First-principles data

When AgRuSc2C (P4/mmm) is calculated with DFT-PBEsol, the ρ_0λ within the basal plane is 16.07 10⁻¹⁶ Ω m², the ρ_0λ along c is 10.15 10⁻¹⁶ Ω m², the Poisson's ratio ν_H in the Hill approximation is 0.282, the longitudinal wave velocity of the polycrystalline aggregate is 6.020 km/s, the transverse sound velocity v_t of the polycrystalline aggregate is 3.314 km/s and the θ_D^el is 438.2 K.